Computed values

We ran a collision-limit estimate on ωB97M-V//PBE0-D3(BJ) on the gas-phase reaction Zr(NMe2)3(OSiH3) → Zr(NMe2)2(OSiH3) + NMe2 (remark: not checked against measurements) and found that its common logarithm of an upper bound on the high-pressure-limit rate constant in s⁻¹ at 200 °C is -20.6, its common logarithm of an upper bound on the high-pressure-limit rate constant in s⁻¹ at 300 °C is -13.6 and its common logarithm of an upper bound on the high-pressure-limit rate constant in s⁻¹ at 400 °C is -8.6.
We ran a collision-limit estimate on ωB97M(2)//PBE0-D3(BJ) on the gas-phase reaction Si(OMe)3(OSiH3) → Si(OMe)2(OSiH3) + OMe (remark: not checked against measurements) and found that its common logarithm of an upper bound on the high-pressure-limit rate constant in s⁻¹ at 200 °C is -37.8, its common logarithm of an upper bound on the high-pressure-limit rate constant in s⁻¹ at 300 °C is -27.7 and its common logarithm of an upper bound on the high-pressure-limit rate constant in s⁻¹ at 400 °C is -20.7.
When the gas-phase reaction W(C6H6)(CO)3 → W(CO)3 + C6H6 is calculated with a collision-limit estimate on CCSD(T)//PBE0-D3(BJ) (remark: not checked against measurements), the common logarithm of an upper bound on the high-pressure-limit rate constant in s⁻¹ at 200 °C is -17.9, the common logarithm of an upper bound on the high-pressure-limit rate constant in s⁻¹ at 300 °C is -11.5 and the common logarithm of an upper bound on the high-pressure-limit rate constant in s⁻¹ at 400 °C is -7.1.
We ran a collision-limit estimate on CCSD(T)//PBE0-D3(BJ) on the gas-phase reaction TaHCl4 → TaHCl3 + Cl (remark: not checked against measurements) and found that its common logarithm of an upper bound on the high-pressure-limit rate constant in s⁻¹ at 200 °C is -24.5, its common logarithm of an upper bound on the high-pressure-limit rate constant in s⁻¹ at 300 °C is -17.2 and its common logarithm of an upper bound on the high-pressure-limit rate constant in s⁻¹ at 400 °C is -12.0.